Computed values

K3RbAu2Sb2 in Pm by r2SCAN -> formation energy -0.61 eV per atom
ordered Mg0.2Cd0.4Hg0.4S in R3m, #160 by PBEsol -> formation energy -0.62 eV per atom
Mg2BaO3 in Immm, #71 by r2SCAN -> V/N 13.2 A^3/atom
NbFeF6 in Fm-3m, #225, (001) in-plane biaxial strain of -0.5% by PET-OMat-S (machine-learned potential) -> strain energy 0.494 meV/atom, average in-plane stress (σ_xx + σ_yy)/2 (tensile > 0) -0.941 GPa
AlZnLa in P4/nmm, #129 by HISS -> calculated band gap E_g 0.00 eV
AlBP2 in R3m by r2SCANh -> calculated lowest direct bandgap 2.457 eV
Sb3Al2N5 in I-4m2 by LDA -> formation energy -0.26 eV per atom
Zn3CdO4 in Pm-3m by PBEsol -> formation energy -1.19 eV per atom
SrP in P-6m2, #187 by OFR2 -> formation energy -1.11 eV per atom
ZrSe2 in R-3m, #166 by rev-vdW-DF2 -> V/N 26.1 A^3/atom
ordered Mg0.2Zn0.8Te in I-4m2, #119 by PET-MAD-S 1.6 (machine-learned potential) -> lowest zone-center optical phonon frequency (negative if imaginary) 39.05 cm^-1
Cs2PbCl2At2 in I4/mmm, at 6 GPa by PET-MAD-S 1.6 (machine-learned potential) (remark: without LO-TO splitting) -> maximum zone-center phonon frequency (no LO-TO splitting) 244 cm^-1
PtAu2Al in I4/mcm by BEEF-vdW -> electronic DOS in a window of about ±0.4 eV centered on the Fermi energy 0.390 states/eV per atom
PdHfGe2 in P4/mmm, #123 by rev-vdW-DF2 -> lowest zone-center optical phonon frequency (negative if imaginary) 63.85 cm^-1
K3LiO2 in Pn-3m by LDA -> highest Gamma-point phonon wavenumber of the calculated cell 385.1 cm^-1
Rb2LuGaCl6 in R-3 by r2SCAN -> highest Gamma-point phonon wavenumber of the calculated cell 278.2 cm^-1